Computed values

Formula, Symmetry, Case, Method, Calculated bandgap [eV], lab value
AlInPSb, R3m, [11-20] axis strained uniaxially by -1%, PBE0, 1.2, -
Ga4ZnMgO8, F-43m, -, HSE06@PBE, 4.6, "Zn0.5Mg0.5Ga2O4 (alloy, spinel, Fd-3m): optical gap 4.75 eV (single crystal, 298 K, direct, from α² extrapolation, optical absorption)"